compound, case, method, remark, result
amorphous ternary oxide containing gallium and zinc in a mole ratio of 1 to 1, "O atom (bonded to 3 Ga at 1.85 to 2.03 Å), undefected host, quenched structure no. 1", r2SCAN meta-GGA, such values missed their lab check; a learned potential made the glass, quadrupole coupling C_Q of ¹⁷O 4.91 MHz; field-gradient asymmetry η 0.37
amorphous InGaZnO_x (In/Ga/Zn molar ratio 5/1/3), "O atom (bonded to 2 In and 1 Zn; 2.67 Å from the defect) at an O vacancy holding two H (charge +2; as one H on metal and a hydroxyl; the missing O was bonded to 3 In and 1 Ga; nearest metals Ga at 1.8 Å, In at 2.3 Å, In at 2.3 Å, In at 2.3 Å and In at 3.5 Å)", HSE06 on r2SCAN geometries, such values missed their lab check; a learned potential made the glass, quadrupole coupling C_Q of ¹⁷O 3.88 MHz
amorphous ternary oxide containing gallium and zinc in a mole ratio of 2 to 1, "O atom (bonded to 3 Ga; 3.23 Å from the defect) at interstitial H (charge -1; as H on metal; nearest metals Ga at 1.6 Å, Zn at 1.8 Å, Ga at 2.9 Å, Ga at 3.2 Å and Zn at 3.2 Å)", HSE06 on r2SCAN geometries, such values missed their lab check; a learned potential made the glass; usually not the lowest form at this charge; includes a lasting rearrangement of the glass, quadrupole coupling C_Q of ¹⁷O 6.11 MHz
amorphous InGaZnO4 with a low mass density of 5.53 g cm⁻³, "O atom (bonded to 1 Ga and 3 Zn at 1.88 to 2.07 Å), undefected host, quenched structure no. 4", HSE06 on r2SCAN geometries, such values missed their lab check; a learned potential made the glass, quadrupole coupling C_Q of ¹⁷O -2.74 MHz
amorphous In2O3, "O atom (bonded to 4 In; 2.73 Å from the defect) at an O vacancy holding two H (charge 0; as two H on metals; the missing O was bonded to 4 In; nearest metals In at 2.0 Å, In at 2.2 Å, In at 2.3 Å, In at 2.6 Å and In at 3.7 Å)", HSE06 on r2SCAN geometries, such values missed their lab check; a learned potential made the glass, quadrupole coupling C_Q of ¹⁷O 3.25 MHz
amorphous ternary oxide containing indium and gallium in a mole ratio of 2 to 1, "O atom (bonded to 2 In and 1 Ga at 1.81 to 2.15 Å), undefected host, quenched structure no. 1", LAK on r2SCAN geometries, such values missed their lab check; a learned potential made the glass, quadrupole coupling C_Q of ¹⁷O 5.72 MHz
amorphous ternary oxide containing indium and gallium in a mole ratio of 3 to 1, "O atom (bonded to 4 In; 2.66 Å from the defect) at an O vacancy (charge +2; the missing O was bonded to 3 In; nearest metals In at 2.2 Å, In at 2.3 Å, In at 2.3 Å, In at 3.6 Å and In at 3.6 Å)", r2SCAN meta-GGA, "such values missed their lab check; a learned potential made the glass; the sign means little, as η is near 1", quadrupole coupling C_Q of ¹⁷O 2.70 MHz; field-gradient asymmetry η 0.95
amorphous In-Ga-Zn oxide (In:Ga:Zn = 10:1:1), "O atom (bonded to 2 Ga and 1 Zn; 2.87 Å from the defect) at interstitial H (charge +1; as a hydroxyl; nearest metals Zn at 2.4 Å, In at 2.6 Å, Ga at 2.6 Å, In at 2.7 Å and In at 2.8 Å)", r2SCAN meta-GGA, such values missed their lab check; a learned potential made the glass, quadrupole coupling C_Q of ¹⁷O 4.43 MHz; field-gradient asymmetry η 0.28
amorphous InGaZnO_x (In/Ga/Zn molar ratio 2/2/1), "O atom (bonded to 1 In, 1 Ga and 1 Zn; 3.54 Å from the defect) at interstitial H (charge +1; as a hydroxyl; nearest metals Zn at 2.4 Å, In at 2.6 Å, In at 2.7 Å, Zn at 2.8 Å and Ga at 2.9 Å)", LAK on r2SCAN geometries, "such values missed their lab check; a learned potential made the glass; the sign means little, as η is near 1", quadrupole coupling C_Q of ¹⁷O -4.86 MHz
amorphous InGaZnO_x (In/Ga/Zn molar ratio 4/1/1), "O atom (bonded to 3 In and 1 Zn; 3.56 Å from the defect) at interstitial H (charge -1; as a hydroxyl; nearest metals In at 2.5 Å, Zn at 2.6 Å, In at 2.7 Å, In at 2.7 Å and In at 3.0 Å)", r2SCAN meta-GGA, "such values missed their lab check; a learned potential made the glass; it may ionize in a larger cell; metals trap two of the electrons, and in HSE06 such forms are almost never as stable as charge +1", quadrupole coupling C_Q of ¹⁷O -1.18 MHz; field-gradient asymmetry η 0.49
amorphous ternary oxide containing indium and gallium in a mole ratio of 1 to 2, "O atom (bonded to 2 In and 2 Ga; 3.57 Å from the defect) at interstitial H (charge -1; as a hydroxyl; nearest metals In at 2.6 Å, In at 2.8 Å, Ga at 2.9 Å, Ga at 3.0 Å and Ga at 3.4 Å)", LAK on r2SCAN geometries, "such values missed their lab check; a learned potential made the glass; metals trap two of the electrons, and in HSE06 such forms are almost never as stable as charge +1", quadrupole coupling C_Q of ¹⁷O 1.52 MHz
amorphous Ga2O3, "O atom (bonded to 3 Ga; 3.48 Å from the defect) at an O vacancy holding two H (charge 0; as two H on metals; the missing O was bonded to 3 Ga; nearest metals Ga at 1.8 Å, Ga at 1.8 Å, Ga at 2.5 Å, Ga at 3.1 Å and Ga at 3.5 Å)", r2SCAN meta-GGA, such values missed their lab check; a learned potential made the glass, quadrupole coupling C_Q of ¹⁷O 6.04 MHz; field-gradient asymmetry η 0.43
amorphous InGaZnO_x (In/Ga/Zn molar ratio 3/1/2), "O atom (bonded to 2 In and 1 Zn; to 3 In without the defect; 3.84 Å from the defect) at interstitial H (charge +1; as a hydroxyl; nearest metals Zn at 2.3 Å, Zn at 2.4 Å, In at 2.6 Å, In at 2.6 Å and In at 2.8 Å)", HSE06 on r2SCAN geometries, such values missed their lab check; a learned potential made the glass, quadrupole coupling C_Q of ¹⁷O 4.72 MHz
amorphous InGaZnO_x (In/Ga/Zn molar ratio 2/1/2), "O atom (bonded to 1 In, 1 Ga and 1 Zn; 2.80 Å from the defect) at interstitial H (charge -1; as a hydroxyl; nearest metals Zn at 2.5 Å, In at 2.7 Å, Ga at 2.7 Å, Ga at 2.9 Å and Ga at 3.0 Å)", r2SCAN meta-GGA, "such values missed their lab check; a learned potential made the glass; it may ionize in a larger cell; metals trap two of the electrons, and in HSE06 such forms are almost never as stable as charge +1; includes a lasting rearrangement of the glass", quadrupole coupling C_Q of ¹⁷O 3.93 MHz; field-gradient asymmetry η 0.82
amorphous ternary oxide containing indium and zinc in a mole ratio of 5 to 1, "O atom (bonded to 4 In; 2.14 Å from the defect) at an O vacancy (charge +2; the missing O was bonded to 3 In; nearest metals In at 2.0 Å, In at 2.3 Å, In at 2.7 Å, In at 3.2 Å and In at 3.3 Å)", r2SCAN meta-GGA, such values missed their lab check; a learned potential made the glass, quadrupole coupling C_Q of ¹⁷O -3.49 MHz; field-gradient asymmetry η 0.21
amorphous InGaZnO_x (In/Ga/Zn molar ratio 2/1/1), "O atom (bonded to 2 In, 1 Ga and 1 Zn; 3.25 Å from the defect) at an O vacancy holding one H (charge -1; as H on metal; the missing O was bonded to 3 In and 1 Zn; nearest metals Ga at 1.6 Å, In at 1.7 Å, In at 2.4 Å, Zn at 3.0 Å and In at 3.6 Å)", LAK on r2SCAN geometries, "such values missed their lab check; a learned potential made the glass; metals trap two of the electrons, and in HSE06 such forms are almost never as stable as charge +1", quadrupole coupling C_Q of ¹⁷O -3.54 MHz
amorphous ternary oxide containing indium and zinc in a mole ratio of 1 to 5, "O atom (bonded to 4 Zn; 3.52 Å from the defect) at an O vacancy holding one H (charge +1; as H on metal; the missing O was bonded to 1 In and 3 Zn; nearest metals Zn at 1.9 Å, Zn at 2.0 Å, In at 2.4 Å, Zn at 2.8 Å and Zn at 3.1 Å)", HSE06 on r2SCAN geometries, such values missed their lab check; a learned potential made the glass, quadrupole coupling C_Q of ¹⁷O -2.85 MHz
amorphous In-Ga-Zn oxide (In:Ga:Zn = 5:1:6), "O atom (bonded to 2 In and 2 Zn at 1.96 to 2.21 Å), defect-free, quenched sample 1", LAK on r2SCAN geometries, such values missed their lab check; a learned potential made the glass, quadrupole coupling C_Q of ¹⁷O -1.76 MHz
amorphous InGaZnO_x (In/Ga/Zn molar ratio 1/3/6), "O atom (bonded to 2 In and 2 Zn at 1.99 to 2.28 Å), undefected host, quenched structure no. 2", LAK on r2SCAN geometries, such values missed their lab check; a learned potential made the glass, quadrupole coupling C_Q of ¹⁷O 1.52 MHz
amorphous ternary oxide containing indium and zinc in a mole ratio of 1 to 1, "O atom (bonded to 4 Zn; 3.03 Å from the defect) at an O vacancy (charge +2; the missing O was bonded to 2 In and 2 Zn; nearest metals Zn at 2.1 Å, In at 2.3 Å, In at 2.5 Å, Zn at 3.0 Å and Zn at 3.1 Å)", r2SCAN meta-GGA, such values missed their lab check; a learned potential made the glass, quadrupole coupling C_Q of ¹⁷O 3.19 MHz; field-gradient asymmetry η 0.12
amorphous InGaZnO_x (In/Ga/Zn molar ratio 2/3/1), "O atom (neighbours Ga at 1.87 Å (which has 4 O), In at 2.15 Å (5 O), In at 2.18 Å (6 O); 2.6 Å from the defect) at an O vacancy (charge +2; the missing O was bonded to 1 In and 2 Ga; nearest metals Ga at 2.2 Å, In at 2.3 Å, Ga at 2.4 Å, Ga at 3.4 Å and Zn at 3.5 Å)", LAK on r2SCAN geometries, such values missed their lab check; a learned potential made the glass, quadrupole coupling C_Q of ¹⁷O 4.77 MHz; field-gradient asymmetry η 0.82
amorphous InGaZnO_x (In/Ga/Zn molar ratio 4/2/3), "O atom (bonded to 2 In and 1 Ga; 2.67 Å from the defect) at interstitial H (charge -1; as H on metal; nearest metals Ga at 1.6 Å, Zn at 2.0 Å, In at 2.7 Å, Zn at 3.0 Å and Zn at 3.3 Å)", r2SCAN meta-GGA, such values missed their lab check; a learned potential made the glass; usually not the lowest form at this charge, quadrupole coupling C_Q of ¹⁷O 5.22 MHz; field-gradient asymmetry η 0.27
amorphous InGaZnO_x (In/Ga/Zn molar ratio 2/1/3), "O atom (bonded to 2 In and 1 Ga; 3.31 Å from the defect) at interstitial H (charge -1; as a hydroxyl; nearest metals Zn at 2.4 Å, Zn at 2.5 Å, In at 2.6 Å, In at 2.6 Å and In at 2.7 Å)", HSE06 on r2SCAN geometries, "such values missed their lab check; a learned potential made the glass; metals trap two of the electrons, and in HSE06 such forms are almost never as stable as charge +1; includes a lasting rearrangement of the glass", quadrupole coupling C_Q of ¹⁷O 5.01 MHz
amorphous InGaZnO_x (In/Ga/Zn molar ratio 3/2/1), "O atom (bonded to 3 In and 1 Ga; 2.80 Å from the defect) at an O vacancy holding one H (charge -1; as H on metal; the missing O was bonded to 3 In and 1 Ga; nearest metals Ga at 2.0 Å, In at 2.3 Å, In at 2.3 Å, In at 2.8 Å and Zn at 3.5 Å)", r2SCAN meta-GGA, "such values missed their lab check; a learned potential made the glass; it may ionize in a larger cell; metals trap two of the electrons, and in HSE06 such forms are almost never as stable as charge +1; includes a lasting rearrangement of the glass", quadrupole coupling C_Q of ¹⁷O 1.73 MHz; field-gradient asymmetry η 0.70
amorphous InGaZnO_x (In/Ga/Zn molar ratio 3/1/1), "O atom (bonded to 2 In and 1 Zn at 1.97 to 2.07 Å), undefected host, quenched structure no. 2", r2SCAN meta-GGA, such values missed their lab check; a learned potential made the glass, quadrupole coupling C_Q of ¹⁷O 4.29 MHz; field-gradient asymmetry η 0.47
amorphous ternary oxide containing indium and zinc in a mole ratio of 2 to 1, "O atom (bonded to 4 In at 2.14 to 2.33 Å), undefected host, quenched structure no. 2", LAK on r2SCAN geometries, such values missed their lab check; a learned potential made the glass, quadrupole coupling C_Q of ¹⁷O 1.07 MHz
amorphous ternary oxide containing indium and zinc in a mole ratio of 1 to 3, "O atom (bonded to 4 Zn; 2.55 Å from the defect) at interstitial H (charge -1; as H on metal; nearest metals Zn at 1.7 Å, Zn at 1.7 Å, Zn at 2.6 Å, Zn at 2.6 Å and Zn at 2.7 Å)", LAK on r2SCAN geometries, such values missed their lab check; a learned potential made the glass; usually not the lowest form at this charge, quadrupole coupling C_Q of ¹⁷O -1.30 MHz
amorphous In-Ga-Zn oxide (In:Ga:Zn = 1:2:1), "O atom (bonded to 2 In and 2 Zn at 1.97 to 2.21 Å), defect-free, quenched sample 4", r2SCAN with semicore states, such values missed their lab check; a learned potential made the glass, quadrupole coupling C_Q of ¹⁷O 2.89 MHz